Calculated properties

formula	space group	theory	result
Cs2Ag2SrI6	C2/m, monoclinic	r2SCAN+rVV10	avg. Bader vol. (Cs) 43.9 Å3; avg. Bader vol. (Ag) 25.0 Å3; avg. Bader vol. (Sr) 20.3 Å3; avg. Bader vol. (I) 55.3 Å3
Y3ZnSn2	Pnma	DFT-r2SCAN	Y-4d N(E_F) per eV per Y atom 0.84; Zn-3d N(E_F) per eV per Zn atom 0.011; Sn-5s N(E_F) per eV per Sn atom 0.007; Sn-5p N(E_F) per eV per Sn atom 0.11